Computed values

Compound	Space group	Case	Method	Result
SmLiTe2	R-3m	-	PBEsol+SOC	electronic DOS in a window of about ±0.4 eV centered on the Fermi energy 1.915 states/eV per atom; maximum site-projected spin moment 5.256 μ_B; magnitude of the largest atomic orbital magnetic moment 2.032 μ_B
PbFCl-type lanthanum fluoroselenide	-	-	SevenNet-l3i5 (machine-learned potential)	C44 32.02 GPa; maximum zone-centre vibrational frequency of the computational cell 271.8 cm⁻¹; Poisson's ratio (Voigt–Reuss–Hill average) 0.328; aggregate compressional wave velocity V_P 4.561 km s⁻¹; transverse sound velocity v_t of the polycrystalline aggregate 2.308 km s⁻¹; Debye temperature from elastic constants 279.9 K
Cu2CaO3	Pmmn	-	DFT-PBEsol	formation energy per atom -1.41 eV atom⁻¹
MgSrBa2Se2S2	Pm	3 + 3 superlattice	DFT-PBEsol	formation energy per atom -1.82 eV atom⁻¹
BiInO3	P63/mmc	-	HSE03	calculated energy gap 1.92 eV
TiVMo2Se4Te4	P3m1	2 + 2 superlattice	r²SCAN+rVV10	electronic DOS in a window of about ±0.4 eV centered on the Fermi energy 0.338 states/eV per atom; near-E_F spin polarization 12.68 %; maximum site-projected spin moment 1.309 μ_B
Al2NbTi	P4/mmm	3 + 3 superlattice	DFT-r2SCAN	bulk modulus K 138 GPa
ZrTiIr6	R-3m	2 + 2 superlattice	DFT-PBEsol	formation energy per atom -0.73 eV atom⁻¹
BiRh2SbS2	P21	2 + 2 superlattice	DFT-r2SCAN	conduction-band effective mass 0.35 m₀
Sc2LiNaS4	P3m1	2 + 2 superlattice	DFT-PBEsol	directionally averaged hole effective mass (harmonic mean) 0.491 m₀; median optical excitation energy 4.902 eV
BaSrAu2P2	Pmm2	2 + 2 superlattice	DFT-r2SCAN	density 7.666 g cm⁻³; mean nearest-neighbour (NN) spacing 2.731 Å; a-axis length 4.419 Å; unit-cell parameter b 4.422 Å; length of lattice vector c 15.10 Å; average distance d_avg from Sr to the 12 nearest atoms 3.348 Å
Cu4AgCoTa2	Pmm2	1 + 1 superlattice	DFT-r2SCAN	atomic volume 13.5 Å³ per atom
La2PdPtGa2N2	P-4m2	1 + 1 superlattice	DFT-PBEsol	electronic DOS in a window of about ±0.4 eV centered on the Fermi energy 0.330 states/eV per atom
Zn4Mg2S4TeSe	Cm	-	DFT-PBEsol	formation energy per atom -0.88 eV atom⁻¹
Sr4CaCdN2Bi2	P4/mmm	2 + 2 superlattice	DFT-r2SCAN	formation energy per atom -0.93 eV atom⁻¹
AgLiP2	Cc	-	DFT-HSE06	calculated energy gap 0.60 eV